Simulation summary

Within r2SCAN+rVV10, NaPd2Se3 (space group P-3m1) is found to have a magnetization M of 0.00 μB per atom. Within DFT-r2SCAN, LuMn2Ge2 (space group I4/mmm) is found to have a magnetization M of 0.00 μB per atom. AlAgMg₂ (space group Cmcm) was studied in DFT-r2SCAN, where its magnetization M equals 0.00 μB per atom. Within DFT-r2SCAN, Al₂Li₃ (space group R3̄m) is found to have a magnetization M of 0.00 μB per atom. Within DFT-r2SCAN, Pt₄SeS₃ (space group P4̄m2) is found to have a magnetization M of 0.00 μB per atom. Eu3Ti2O7 (space group I4/mmm) was studied in DFT-r2SCAN (remark: the magnetic order is undecided), where its magnetization M equals 1.74 μB per atom. InPd₂Sr (space group Pna2₁) was studied in r2SCAN+rVV10, where its magnetization M equals 0.00 μB per atom. Within BEEF-vdW, spinel tricobalt tetrasulfide is found to have a magnetization M of 0.00 μB per atom. In₈As₇P (space group F4̄3m) was studied in r2SCANh, where its magnetization M equals 0.00 μB per atom. Zn2GaPN4 (space group I-4) was studied in r2SCAN+rVV10, where its magnetization M equals 0.00 μB per atom. Within r2SCAN+rVV10, CdSHCl (space group P6₃mc) is found to have a magnetization M of 0.00 μB per atom. BaPd(SeO3)2 (space group C2/c) was studied in DFT-HSE06, where its magnetization M equals 0.00 μB per atom.